First-principles data

Ge4Sb4S5Te5 (P1), selenium-on-sulfur substitution (site 4 of 5), on 1 of 10 sublattice sites
functional: DFT (PBEsol)
remark: doubtful: it includes the strain energy of another functional's geometry
substitution energy: -0.05 eV

La2Cu3ZnAl4 (P-4m2), neutral lanthanum vacancy, pure-element reservoirs, 30-atom supercell
functional: PET-MAD-S 1.6 (machine-learned potential)
formation energy: 4.19 eV

SrNi3O4 (Pm-3n)
functional: AM05
remark: doubtful: it includes the strain energy of another functional's geometry
formation energy: -1.31 eV/atom

Ta3In(110) slab (P4/mmm), 4.8 Å thick film
functional: r²SCAN+D3(BJ)
surface energy: 2.28 J/m2

CsYZnTe3 (Cmcm), calcium-on-yttrium substitution, on 1 of 6 sublattice sites
functional: DFT (PBEsol)
computed widest gap near the Fermi level: 1.287 eV
computed gap between filled and empty levels: 0.000 eV

chalcopyrite copper aluminum disulfide, antimony-on-copper substitution, on 1 of 10 sublattice sites
functional: DFT (PBEsol)
substitution energy: 3.05 eV

HfZrMoZn(110) slab (F-43m), 9.3 Å thick film
functional: hybrid DFT (HSE06)
computed band gap: 0.00 eV

WAl3 (C2/m), Zr substituting for W (11-fold site), 12.5% Zr
functional: DFT (PBEsol)
density of states within about 0.4 eV of the Fermi level: 0.297 states/eV per atom

RhSn2(101) slab (I4/mcm), 6.4 Å thick film
functional: HISS
work function: 4.44 eV

Pd4Si (P4/nbm)
functional: PET-OMAD-S (machine-learned potential)
remark: without LO-TO splitting
highest zone-center phonon: 383 cm-1

Na2LiCoH6 (Fm-3m)
functional: SOGGA
computed smallest direct gap: 1.738 eV

Mg2AgInS4 (Cm)
functional: DFT (r2SCAN)
computed band gap: 1.05 eV

Sr2LaTaO6 (C2/m)
functional: MS0
volume: 15.2 Å³/atom

BaYIn2 (P4/mmm), strontium-on-barium substitution, on 1 of 8 sublattice sites
functional: hybrid DFT (HSE06)
density of states within about 0.4 eV of the Fermi level: 0.530 states/eV per atom

CaCo6As4 (P-6m2), iridium-on-cobalt substitution (11-fold site), on 1 of 18 sublattice sites
functional: rVV10
density of states within about 0.4 eV of the Fermi level: 0.699 states/eV per atom

MgLa2(110) slab (P4/mmm), 7.9 Å thick film
functional: PET-OMat-S (machine-learned potential)
surface energy: 0.62 J/m2

Co2Pd2Ni5 (C2/m)
functional: HISS
remark: doubtful: the cell isn't fully relaxed
computed band gap: 0.00 eV

ZrTa4C5 (I4/mmm)
functional: DFT (PBEsol)
formation energy: -0.73 eV/atom

Nb5MoPt2 (P-4m2)
functional: DFT (PBEsol)
volume: 16.6 Å³/atom

V2CS(11-20) slab (R-3m), 7.6 Å thick film
functional: DFT (r2SCAN)
work function: 4.29 eV

Mg3Hf2TaN6 (C2/m)
functional: hybrid DFT (HSE06)
density of states within about 0.4 eV of the Fermi level: 0.132 states/eV per atom

Pd3CuIn2(110) slab (P4/mmm), 4.6 Å thick film
functional: hybrid DFT (HSE06)
remark: doubtful
work function: 4.45 eV

WMoS2Se2 (Pmm2), neutral Mo-on-Se antisite (next to 2 Mo and 1 W), 24-atom cell
functional: DFT (r2SCAN)
net spin moment of the cell: 1.98 μB
largest spin moment on one atom: 1.790 μB

MgLa3Pt2AuIn2 (Amm2)
functional: r²SCAN+SOC
remark: doubtful: it includes the strain energy of another functional's geometry
formation energy: -0.98 eV/atom